Task: estimate the LDA result for the (100) surface plane of orthorhombic Ag<sub>2</sub>ClBr in Fmm2 (11.2 Å thin film).
Answer: electron affinity 4.89 eV

Q: What does PBEsol give for the (11-20) surface plane of trigonal CsPdO<sub>6</sub>I in P312 (10.3 Å thin film)?
A: The electron affinity is 5.55 eV.

Task: estimate the HSEsol result for the ordered Rb<sub>0.5</sub>K<sub>2.5</sub>As (11-20) surface in P3m1 (8.7 Å thick film).
Answer: electron affinity 2.08 eV

Task: estimate the LDA result for the (11-20) surface plane of rhombohedral Ga<sub>3</sub>Al<sub>2</sub>N<sub>3</sub>P<sub>2</sub> in R3m (6.8 Å thin film).
Answer: electron affinity 4.39 eV

Q: What does r2SCAN+rVV10 give for the (11-20) surface plane of rhombohedral KBiSSe in R3m (6.2 Å thin film)?
A: The electron affinity is 3.34 eV.

Task: estimate the PBEsol result for the (100) surface plane of tetragonal Rb<sub>2</sub>PdH<sub>4</sub> in P4<sub>2</sub>/mnm (14.5 Å thin film).
Answer: electron affinity 1.57 eV

Q: What does r2SCAN give for the (100) surface plane of tetragonal Sr<sub>2</sub>Ca<sub>2</sub>Bi<sub>2</sub>S in I4/mmm (5.2 Å thin film)?
A: The electron affinity is 2.06 eV.

Task: estimate the HSE06 result for a sheet of Hf2Pt2S3Se5 (remark: doubtful).
Answer: electron affinity 4.73 eV